1. Sn-doped polar orthorhombic (Pca2_1) HfO2 with Sn on 3.12% of the cation sites and uncompensated vacancies on 1.56% of the O sites, zero stress, one Hf31SnO63 special quasirandom structure (SQS): HSE06 (remark: not checked against measurements) Hill bulk modulus 205 GPa, Hill shear modulus 111 GPa
2. beta-SiC, Hf-for-C substitution (Hf(C)), neutral, off-site Hf, vacancy–interstitial-like, defect concentration 1×10²⁰ cm⁻³: PBEsol (partly with r2SCAN force constants) + T-matrix and Boltzmann transport (remark: the same calculation in r2SCAN missed its lab check; from a small supercell, whose images affect the defect strongly) mean phonon-defect scattering rate (2 THz) 11 ns⁻¹, mean phonon-defect scattering rate (3 THz) 1100 ns⁻¹, mean phonon-defect scattering rate (4 THz) 86 ns⁻¹, mean phonon-defect scattering rate (6 THz) 160 ns⁻¹, mean phonon-defect scattering rate (8 THz) 210 ns⁻¹, mean phonon-defect scattering rate (12 THz) 200 ns⁻¹
3. a-Ga-Zn-O (cation ratio Ga:Zn = 1:2), metal with a share of the trapped electrons at interstitial H (charge -1; with two electrons trapped on metals): r²SCAN (remark: such values missed their lab check; a learned potential made the glass; some sites may ionize in a larger cell; some sites include a lasting rearrangement of the glass; most sites are probably less stable than at charge +1) size of the quadrupole coupling C_Q of ⁷¹Ga (highest of 5 sites where that is Ga) 25.2 MHz, scatter (1σ) of the size of the quadrupole coupling C_Q of ⁷¹Ga (over 5 sites where that is Ga) 3.4 MHz
4. the gas-phase ion-pair formation e⁻ + Ni(CO)4 → Ni(CO)3⁻ + CO⁺ + e⁻: r2SCAN-D4//ωB97X-D3(BJ) (remark: not checked against measurements) thermochemical threshold energy at 0 K 13.75 eV
5. tBuNH2 adsorbed on hydroxylated monoclinic ZrO2(-111), with 4.5 bridging OH per nm², coverage 0.75 × 10¹⁴ cm⁻², molecular state: rev-vdW-DF2//r2SCAN+rVV10 (remark: not checked against measurements) adsorption energy (negative if bound) -1.27 eV
6. Cu2O(100) with 5.6 bridging OH per nm² (a model of copper's native oxide), reaction O-H* + Ru(cymene)(chd) → O-Ru(chd)(cymene·H)* (Ru(cymene)(chd) = (1,3-cyclohexadiene)(p-cymene)ruthenium), 1.43 nm² cell: optB88-vdW//r2SCAN+rVV10 (remark: not checked against measurements) reaction energy (from the separated reactants to the adsorbed products) -0.06 eV
7. Mo5Si3 (I4/mcm, #140), off-center Cl_Mo, Mo at the 16k position: r²SCAN relaxation volume (192-site supercell) 7.1 Å³, distance from the defect atom to the nearest Mo atom 2.29 Å, displacement of the Cl defect atom from the center of its site 0.76 Å, Bader charge of the Cl defect atom -0.71 e
8. bare (110) face of tungsten, reaction [S]* + Hf(NEtMe)4 → NEtMe* + [S]Hf(NEtMe)3* (Hf(NEtMe)4 = tetrakis(ethylmethylamido)hafnium) at a full inhibitor layer of butanethiol (bound by BuSH → C4H9* + S* + ½ H2; 2.7 per nm²), A = 1.48 nm² per cell: optB88-vdW//r2SCAN+rVV10 (remark: not checked against measurements) reaction energy (from the separated reactants to the adsorbed products) -0.82 eV, reaction energy (from the separated reactants to the separated products) 3.70 eV
9. an isolated pair of neutral Ne and Na atoms, lowest electronic state found, spin-unrestricted: scalar-relativistic Hartree-Fock (remark: unlike r2SCAN's) net number of unpaired spins (0.6 Å apart) 3
10. adsorbate-free Ir (111) facet, Cl atom (in Cl2Ga; bonded to Ga) of reacted GaCl3 (split into Cl2Ga (on Ir) and Cl (on Ir)), adsorption density 0.98 nm⁻²: PBEsol ΔSCF on r2SCAN+rVV10 geometries (remark: its lab check passed, but had no case like this; other products may be lower) core-level Cl 2p3/2 binding energy (from the Fermi level, calibrated to one measured line) 198.07 eV
11. gaseous Zr(C8H14NO2)2(OiPr)2 (C8H14NO2 has SMILES CCN(CC)C(=O)C=C(C)[O-]), from the crystal with space group P21/c, 4 formula units per primitive cell: rev-vdW-DF2 dipole moment 8.43 D, mean Zr-O bond length 2.101 Å
12. gas-phase dissociative ionization e⁻ + MePO3H2 → CH2P(O)(OH)2 + H⁺ + 2 e⁻, parent molecule: methylphosphonic acid: B2GP-PLYP-D3(BJ)//ωB97X-D3(BJ) (remark: not checked against measurements) thermochemical threshold energy at 0 K 17.91 eV